Formula  System  Theory  Remark  Average magnitude of C_Q = e²qQ/h for ¹¹⁵In over 5 sites where the species is In [MHz]  Smallest absolute ¹¹⁵In quadrupole coupling constant C_Q among 5 sites where the atom is In [MHz]  Upper end of the range of ¹¹⁵In C_Q magnitudes at 5 indium sites [MHz]  1σ spread in the magnitude of C_Q(¹¹⁵In) across 5 In sites [MHz]
a-InGaZnO$_{4}$ (cooling rate 3 K/ps)  nearest metal to an H on metal at an O vacancy holding one H (charge +1)  r2SCAN  such values missed their lab check, which had only other elements; a learned potential made the glass; some sites include a lasting rearrangement of the glass  225  166  346  72